Simulation summary

r²SCAN gives the (10$\bar{1}$0) surface plane of yttrium platinum zinc silicide Y$_3$PtZn$_3$Si$_2$ (P$\bar{6}$2m, no. 189) (5.9 Å thick layer) a surface formation energy of 1.49 J/m².
HSE predicts that Au$_3$InSbBi(100) (P2$_1$/m, no. 11) (14.8 Å thick layer) (remark: doubtful: it includes the strain energy of another functional's geometry) has a surface formation energy of 0.37 J/m².
HSE12s predicts that the (110) surface plane of hafnium tantalum tungsten carbide HfTa$_3$WC$_5$ (I4mm, no. 107) (6.7 Å thick layer) (remark: doubtful: it includes the strain energy of another functional's geometry) has a surface formation energy of 1.58 J/m².
GGA-PBEsol predicts that the (11$\bar{2}$0) surface plane of Co-Ni-Zn compound CoNi$_2$Zn (R$\bar{3}$m, no. 166) (7.5 Å thick layer) has a surface formation energy of 2.25 J/m².
HSE gives the (110) surface of ZrTa5Nb4 (P4/mmm) (9.3 Å film) (remark: doubtful: it includes the strain energy of another functional's geometry) a surface formation energy of 2.25 J/m².
r²SCAN gives the (11$\bar{2}$0) surface plane of magnesium cadmium zinc telluride Mg$_2$CdZnTe$_4$ (R3m, no. 160) (9.0 Å thick layer) a surface formation energy of 0.31 J/m².
PBEsol+D3 predicts that CdZn$_2$SeTe$_2$(100) (I$\bar{4}$m2, no. 119) (4.3 Å thick layer) has a surface formation energy of 0.45 J/m².
EAM (force field) predicts that the (11$\bar{2}$0) surface plane of Pt-Ag-Cu compound Pt$_2$AgCu$_4$ (R3m, no. 160) (4.0 Å thick layer) has a surface formation energy of 2.08 J/m².
r²SCAN gives Sc$_2$SiS(11$\bar{2}$0) (R$\bar{3}$m, no. 166) (9.2 Å thick layer) a surface formation energy of 1.47 J/m².
GGA-PBEsol predicts that the (100) surface plane of sodium magnesium aluminum selenide NaMg$_2$AlSe$_4$ (I$\bar{4}$2m, no. 121) (15.7 Å thick layer) has a surface formation energy of 0.59 J/m².
r2SCAN+rVV10 gives the (10-10) surface of MnFeAs (P-62m) (16.1 Å film) (remark: doubtful: it includes the strain energy of another functional's geometry) a surface formation energy of 1.64 J/m².
HSE gives the (001) surface of ZrPtPd2 (Cmcm) (9.2 Å film) (remark: doubtful: it includes the strain energy of another functional's geometry) a surface formation energy of 1.61 J/m².
r²SCAN predicts that the (010) surface plane of Au-Cu-Zn compound Au$_4$Cu$_5$Zn (C2/m, no. 12) (3.9 Å thick layer) has a surface formation energy of 1.32 J/m².
DFT-LDA predicts that β-potassium tetrahydridoborate(001) (9.8 Å thick layer) has a surface formation energy of 0.18 J/m².
PET-OMat-S (machine-learned potential) gives the (110) surface plane of tantalum molybdenum silicide Ta$_3$MoSi$_2$ (Fmm2, no. 42) (8.7 Å thick layer) a surface formation energy of 2.38 J/m².
r²SCAN gives the (010) surface plane of cadmium zinc telluride Cd$_3$Zn$_2$Te$_5$ (Cm, no. 8) (6.7 Å thick layer) a surface formation energy of 0.30 J/m².
r²SCAN predicts that KRuTeO$_6$(11$\bar{2}$0) (P312, no. 149) (10.4 Å thick layer) (remark: not the ground state) has a surface formation energy of 0.58 J/m².
optB88-vdW predicts that the (100) surface plane of Ta-Pt compound Ta$_8$Pt (I4/mmm, no. 139) (19.2 Å thick layer) (remark: doubtful: it includes the strain energy of another functional's geometry) has a surface formation energy of 3.30 J/m².
PET-OMat-S (machine-learned potential) predicts that the (110) surface plane of Ta-Ni compound Ta$_2$Ni$_5$ (Ibam, no. 72) (11.0 Å thick layer) has a surface formation energy of 2.27 J/m².
GGA-PBEsol predicts that the (110) surface plane of Au-Ag-In compound AuAgIn (I4mm, no. 107) (6.7 Å thick layer) has a surface formation energy of 0.73 J/m².
HSE gives the (100) surface of HfNb4N5 (I4/m) (10.5 Å film) (remark: doubtful: it includes the strain energy of another functional's geometry) a surface formation energy of 1.84 J/m².
HSEsol predicts that the (001) surface of PtAu4Ag4 (I4/mmm) (4.1 Å film) (remark: doubtful: it includes the strain energy of another functional's geometry) has a surface formation energy of 1.23 J/m².
MACE-MPA-0 (machine-learned potential) predicts that the (010) surface plane of iron germanide Fe$_9$Ge (C2/m, no. 12) (7.9 Å thick layer) has a surface formation energy of 2.27 J/m².
SevenNet-l3i5 (machine-learned potential) gives the (100) surface plane of SrTiO$_3$ (strontium titanium oxide) (P2$_1$/m, no. 11) (21.5 Å thick layer) a surface formation energy of 0.82 J/m².
PET-OMat-S (machine-learned potential) gives the (110) surface plane of Pd-Zn-Al compound Pd$_5$Zn$_4$Al (P4/mmm, no. 123) (4.4 Å thick layer) a surface formation energy of 1.06 J/m².
r2SCAN+D3(BJ)-ATM predicts that the (001) surface of Sr2Pd2In3 (C2/m) (7.0 Å film) has a surface formation energy of 1.06 J/m².
SevenNet-0 (machine-learned potential) predicts that the (100) surface plane of magnesium zinc selenide MgZnSe$_2$ (Pmn2$_1$, no. 31) (8.2 Å thick layer) has a surface formation energy of 0.41 J/m².
r²SCAN predicts that the (010) surface plane of strontium iridium copper silicide Sr$_2$Ir$_2$CuSi$_3$ (Amm2, no. 38) (6.3 Å thick layer) has a surface formation energy of 1.37 J/m².
HSE predicts that the (010) surface of NbPd2 (Immm) (11.7 Å film) (remark: doubtful: it includes the strain energy of another functional's geometry) has a surface formation energy of 2.43 J/m².
r2SCAN+SOC gives the (110) surface plane of V-Mo-Rh compound V$_3$Mo$_2$Rh (P4/mmm, no. 123) (8.6 Å thick layer) (remark: doubtful: it includes the strain energy of another functional's geometry) a surface formation energy of 2.72 J/m².
r²SCAN predicts that the (11-20) surface of ScAlN2 (P3m1) (8.3 Å film) has a surface formation energy of 1.59 J/m².
HSE gives the (101) surface plane of Sr-Au-Sn compound Sr$_3$Au$_2$Sn (P4/mmm, no. 123) (3.6 Å thick layer) (remark: doubtful: it includes the strain energy of another functional's geometry) a surface formation energy of 0.71 J/m².